DFT results

r²SCAN+rVV10, for the best-conducting or the mean polarisation gives SrPt2Al2 (P4/nmm) (remark: above a zero of ε1 at 4.90 eV that is too damped to count) an energy of the lowest plasmon for the best-conducting or the mean polarisation of 12.17 eV.